First-principles data

AsO2, Se substituting for O (site 1 of 3) in a sheet, 1 in 16
functional: LDA
remark: doubtful
electron affinity: 4.39 eV

Sc3InN4 in #65, yttrium atom occupying a scandium lattice site (Y_Sc) (site 3 of 3), 1 in 12
functional: r2SCAN
substitution energy: 0.69 eV